Formula & Case & Functional & Remark & Minimum bond distance r$_{min}$(C–H) [Å] & Longest C–H bond length [Å] & d(C–C) [Å] & Height above the topmost non-hydrogen atom of the adsorbate-free surface [Å] \\
\hline
hydroxyl-covered wurtzite-type ZnO(0001) bearing 5.6 bridge-bonded OH groups per square nanometer & C atom (in C2H5; bonded to 3 H and C) of reacted GaEt3 (split into C4H10Ga (on O) and C2H5 (on Zn)), adsorption density 0.92 nm⁻² & r²SCAN+rVV10 & the slab has an unscreened polarization field; other products may be lower & 1.09 & 1.10 & 1.53 & 1.5 \\